First-principles data

An O atom (bonded to 2 Ga and 2 Zn at 1.90 to 2.18 Å) in low-density a-InGaZnO4 model with ρ = 5.53 g·cm⁻³ (defect-free, melt-quenched sample 2) was studied in HSE06 on r2SCAN geometries (remark: such values missed their lab check; a learned potential made the glass), where its ¹⁷O QCC (C_Q) equals -3.46 MHz.